With hybrid DFT (HSE06), we obtain for NaAgMoO4 in Imma a calculated least direct gap of 4.14 eV, a calculated band gap with spin-orbit coupling of 3.93 eV, a density of 4.85 g/cm³ and an energy above competing phases of -1 meV/atom.

With B3LYP, we obtain for Ta3N3SeS2 in Pmmn a calculated least direct gap of 1.77 eV, a calculated band gap with spin-orbit coupling of 1.78 eV, a density of 4.45 g/cm³ and an energy above competing phases of 6 meV/atom.

Calculations on LaTaReO6 in P-4n2 with hybrid DFT (HSE06) yield a calculated least direct gap of 1.78 eV.

With r2SCAN+U, we obtain for Mn2CrOsO6 in R3 a calculated least direct gap of 1.05 eV.

With DFT (r2SCAN), we obtain for Rb3Y2(AsO4)3 in R-3c a calculated least direct gap of 4.97 eV.

Calculations on Ni2FeSbO6 in R3 with PBE0 yield a calculated least direct gap of 4.31 eV, a density of 6.21 g/cm³ and an energy above competing phases of 34 meV/atom.

Calculations on Cu2ZrGeO6 in C2/c with DFT (r2SCAN) yield a calculated least direct gap of 1.24 eV.

Calculations on MoSbO4 in P-42_1m with hybrid DFT (HSE06) yield a calculated least direct gap of 1.81 eV, a density of 5.87 g/cm³ and an energy above competing phases of 126 meV/atom.

With r2SCAN+U, we obtain for SrLa2MnO6 in Cmcm a calculated least direct gap of 1.52 eV.

Calculations on GeN in Pnnm with DFT (r2SCAN) yield a calculated least direct gap of 1.28 eV.

Calculations on LiSrCuO2 in P4_122 with DFT (r2SCAN) yield a calculated least direct gap of 2.38 eV.

With r2SCAN+rVV10, we obtain for PdGeSb2S6 in C2/m a calculated least direct gap of 1.39 eV.

Calculations on LiTi2S3Cl3 in P-31m with hybrid DFT (HSE06) yield a calculated least direct gap of 1.25 eV.

With hybrid DFT (HSE06), we obtain for MnAlO3(OH) in Pm a calculated least direct gap of 3.20 eV.

Calculations on ordered MgTe0.75S0.25 in Pmm2 with hybrid DFT (HSE06) yield a calculated least direct gap of 2.73 eV.

Calculations on CoCrO4H2 in R-3m with r2SCAN+U yield a calculated least direct gap of 2.25 eV.

Calculations on CrRuO5 in P1 with r2SCAN+rVV10 yield a calculated least direct gap of 0.26 eV.

With r2SCAN+U, we obtain for SrLa2CoO6 in P-1 a calculated least direct gap of 0.97 eV.

With r2SCAN+U, we obtain for Fe4O5 in C2 a calculated least direct gap of 1.42 eV.

Calculations on CsLi3TiS4 in P2_1/m with HSEsol yield a calculated least direct gap of 3.47 eV, a calculated band gap with spin-orbit coupling of 3.43 eV, a density of 2.51 g/cm³ and an energy above competing phases of 26 meV/atom.

With r2SCAN+rVV10, we obtain for Bi4Ni3S9 in C2/m a calculated least direct gap of 0.79 eV.

With DFT (r2SCAN), we obtain for BaIr2S4 in P2_1/m (no spin) a calculated least direct gap of 1.49 eV.

With r2SCAN+rVV10, we obtain for SrCoMoN3 in Cc a calculated least direct gap of 0.21 eV.

Calculations on ordered AlAs0.5P0.5 in I-42d with hybrid DFT (HSE06) yield a calculated least direct gap of 2.15 eV.

With hybrid DFT (HSE06), we obtain for Ga6AlAs7 in I-4m2 a calculated least direct gap of 1.53 eV.

Calculations on Fe2GaO4 in P4_122 with hybrid DFT (HSE06) yield a calculated least direct gap of 2.61 eV, a density of 5.53 g/cm³ and an energy above competing phases of 21 meV/atom.

With hybrid DFT (HSE06), we obtain for Ra2LaTaO6 in R-3 a calculated least direct gap of 5.06 eV and a calculated band gap with spin-orbit coupling of 5.03 eV.

Calculations on Sr4Mo4O11 in Pba2 with DFT (r2SCAN) yield a calculated least direct gap of 0.33 eV.

With hybrid DFT (HSE06), we obtain for ordered Ba0.5Sr0.5ReO3 in Fm-3m a calculated least direct gap of 2.83 eV, a density of 8.97 g/cm³ and an energy above competing phases of 41 meV/atom.

With r2SCAN+rVV10, we obtain for CuAuO(SeO3) in P-1 a calculated least direct gap of 1.08 eV.

With hybrid DFT (HSE06), we obtain for Ba2SbI in R-3m a calculated least direct gap of 1.68 eV.

With r2SCAN+rVV10, we obtain for BiMo2O7 in P-1 a calculated least direct gap of 0.86 eV.